Compound & Symmetry & Method & Result & lab value \\
\hline
O7 Sr1 Ti3 & No. 119 & r²SCAN & crystal density 4.51 g cm⁻³; cohesive energy per atom 6.58 eV per atom & - \\
bismuth trioxide & No. 137 & r²SCAN & crystal density 9.06 g cm⁻³; cohesive energy per atom 3.86 eV per atom & Bi2O3 (P21/c): cohesive energy = 1735.6 kJ/mol (298.15 K, enthalpy of atomisation at 298 K); Bi2O3 (α (bismite), P21/c): density = 9.371 g/cm³ (298 K, X-ray density) \\
dinickel germanide & No. 194 & r²SCAN & crystal density 9.14 g cm⁻³; ΔE vs. competing phases 34 meV atom⁻¹; cohesive energy per atom 4.61 eV per atom; N(E$_F$) 0.60 per eV per atom & - \\
Ho2 O9 Se3 & No. 176 & r2SCAN+rVV10 & crystal density 4.96 g cm⁻³; ΔE vs. competing phases 64 meV atom⁻¹ & - \\
NiPd7In2Al2 & Pm & r2SCAN+rVV10 & crystal density 10.05 g cm⁻³; ΔE vs. competing phases 58 meV atom⁻¹; cohesive energy per atom 4.68 eV per atom; N(E$_F$) 0.43 per eV per atom & - \\
Ca47Sc2Al17 & P1 & r²SCAN & crystal density 1.89 g cm⁻³; ΔE vs. competing phases 38 meV atom⁻¹; cohesive energy per atom 2.68 eV per atom; N(E$_F$) 0.41 per eV per atom & - \\
C8 Os1 W7 & No. 187 & r²SCAN & crystal density 15.81 g cm⁻³; ΔE vs. competing phases 69 meV atom⁻¹; cohesive energy per atom 7.89 eV per atom; N(E$_F$) 0.16 per eV per atom & - \\
Ba2 Ni1 O6 Pt1 & No. 225 & r2SCAN+U & crystal density 7.90 g cm⁻³; ΔE vs. competing phases 64 meV atom⁻¹; N(E$_F$) 0.37 per eV per atom & - \\
Ca2 Hf1 Mg1 O8 Sc2 & No. 14 & r²SCAN & crystal density 5.10 g cm⁻³; ΔE vs. competing phases 32 meV atom⁻¹; cohesive energy per atom 6.62 eV per atom & - \\
As10 Cs3 Ga13 & No. 200 & r2SCAN+rVV10 & crystal density 5.43 g cm⁻³; ΔE vs. competing phases 45 meV atom⁻¹; cohesive energy per atom 3.19 eV per atom & - \\
BaSnAs2 & I-42d & r²SCAN & crystal density 5.29 g cm⁻³; ΔE vs. competing phases 46 meV atom⁻¹; cohesive energy per atom 3.50 eV per atom & - \\
Ge8 Ir1 Pd21 Te6 & No. 8 & r²SCAN & crystal density 9.89 g cm⁻³; ΔE vs. competing phases 48 meV atom⁻¹; cohesive energy per atom 4.25 eV per atom; N(E$_F$) 0.32 per eV per atom & - \\
N10 Y2 Zr7 & No. 194 & r²SCAN & crystal density 6.56 g cm⁻³; ΔE vs. competing phases 120 meV atom⁻¹; cohesive energy per atom 6.87 eV per atom; N(E$_F$) 0.38 per eV per atom & - \\
Mn1 P1 V1 & No. 62 & r²SCAN & crystal density 6.34 g cm⁻³; ΔE vs. competing phases -39 meV atom⁻¹; cohesive energy per atom 4.51 eV per atom; N(E$_F$) 0.60 per eV per atom & - \\
Ac3 O6 Th1 & No. 206 & r²SCAN & crystal density 8.39 g cm⁻³; ΔE vs. competing phases 41 meV atom⁻¹; cohesive energy per atom 6.96 eV per atom & - \\
Al1 Be1 Co1 O4 & No. 91 & r²SCAN & crystal density 4.67 g cm⁻³; ΔE vs. competing phases 26 meV atom⁻¹; cohesive energy per atom 5.85 eV per atom & - \\